CCl2N2Sr2 (C2/m, No. 12), holes
functional: HSE06 with spin–orbit coupling
Seebeck coefficient (1e+18 cm⁻³ doping, 300 K): 733 uV/K
Seebeck coefficient (1e+19 cm⁻³ doping, 300 K): 534 uV/K
Seebeck coefficient (1e+20 cm⁻³ doping, 300 K): 340 uV/K
Seebeck coefficient (1e+21 cm⁻³ doping, 300 K): 171 uV/K

melilite-type Ca2Ge2MgO7
functional: HSE06
ε_inf: 2.85
optical index n: 1.69
birefringence Δn: 0.027
sub-bandgap reflectance: 0.066
optical polarizability: 14.9 Å³ per formula unit

BIN2Sr2 (P2_1/m, No. 11)
functional: r²SCAN
mean Sr on-site force constant: 101 N/m
mean B on-site force constant: 572 N/m
mean N on-site force constant: 348 N/m
mean I on-site force constant: 33 N/m

NbNi2ScSn2 (R3m, No. 160)
functional: r2SCAN with spin–orbit coupling
remark: The undoped crystal's own electrons and holes change the coefficient by 10 μV/K or more up to 10¹⁹ per cm³ at 600 K and up to 10²⁰ at 900 K, and the second set's often at heavier doping and lower temperature too. Those values, of which some even have their sign reversed, hang on the gap, and on giving electrons and holes the same relaxation time. HSE06 gives these bands a gap of 0.60 eV
intrinsic electron or hole concentration at 300 K: 5.2e+15 per cm³
intrinsic electron or hole concentration at 600 K: 2.2e+18 per cm³
intrinsic electron or hole concentration at 900 K: 2.2e+19 per cm³

BiLaO6Sr2 (R-3, No. 148)
functional: r²SCAN
root-mean-square displacement of strontium along the c axis at 298 K: 0.122 angstrom
u_rms,⊥c(Sr, 298 K): 0.095 angstrom
root-mean-square displacement of lanthanum along the c axis at 298 K: 0.079 angstrom
u_rms,⊥c(La, 298 K): 0.074 angstrom
root-mean-square displacement of bismuth along the c axis at 298 K: 0.066 angstrom
u_rms,⊥c(Bi, 298 K): 0.061 angstrom

AlCr3S8V (R3m, No. 160), at 600 K
functional: r²SCAN
frequency below which phonons contribute 50% of κL: 55 cm-1
frequency below which phonons contribute 90% of κL: 110 cm-1

Ag2B2SSe3 (C2, No. 5), free carriers (electrons)
functional: HSE06 with spin–orbit coupling
peak relaxation-time-normalized power factor at 300 K: 4.6 ×10¹⁰ W/(m K² s)
peak relaxation-time-normalized power factor at 600 K: 19 ×10¹⁰ W/(m K² s)
peak relaxation-time-normalized power factor at 900 K: 40 ×10¹⁰ W/(m K² s)

Na3Ba2B6O12F (P63/m)
functional: r²SCAN
root-mean-square displacement of oxygen along the c axis at 298 K: 0.145 angstrom
u_rms,⊥c(O, 298 K): 0.103 angstrom
root-mean-square displacement of fluorine along the c axis at 298 K: 0.117 angstrom
u_rms,⊥c(F, 298 K): 0.121 angstrom